Calculated properties

Sr5Mn5O13 (P4/m), (130) surface
functional: r²SCAN+rVV10
surface energy γ: 1.44 J m-2

InAsS4 (I-4, No. 82)
functional: r²SCAN+rVV10
modulus of elasticity in shear: 12 GPa
tensile modulus: 31 GPa

ScCuBaS3 (Cmcm, No. 63)
functional: HSE
lowest antisite pair formation energy: 2.22 eV

Al15CoGe16O48 (P312, No. 149)
functional: r²SCAN
atomic volume: 11.6 Å³ per atom

NiBa2O4 (I4/mmm, No. 139)
functional: r²SCAN
modulus of elasticity in shear: 48 GPa
tensile modulus: 123 GPa

TmRuP (P-62m)
functional: r²SCAN
volumetric mass density: 10.22 g/cc
energy above the convex hull of competing phases: -13 meV/atom
total DOS at the Fermi energy: 0.26 per eV per atom

CuPdCa3 (P2_1/m, No. 11)
functional: r²SCAN+rVV10
magnetic moment per atom: 0.00 μB/atom

MoTiB2 (Amm2, No. 38)
functional: r²SCAN
particle elongation (Gibbs–Wulff construction): 1.01
flatness of the crystal's equilibrium form: 1.07
area fraction of the dominant facet family in the Wulff shape: 48 %
weighted surface energy of the Wulff shape: 3.411 J m-2
formation energy E_f of 5 nm NPs: -0.584 eV atom⁻¹
Wulff crystal sphericity: 0.94

GaFeMgO4 (Imma, No. 74)
functional: HSE
atomic volume: 10.6 Å³ per atom

Ti2Ge (I4/mcm, No. 140), slab: large
functional: RPBE
E_ads(H) from RPBE: -0.95 eV

InMg2SbN4 (Pc, No. 7)
functional: r²SCAN+rVV10
atomic volume: 13.9 Å³ per atom

Bi4Te3Se3 (Cm, No. 8)
functional: HSE
computed E_g (direct): 0.51 eV
computed E_g^SOC: 0.28 eV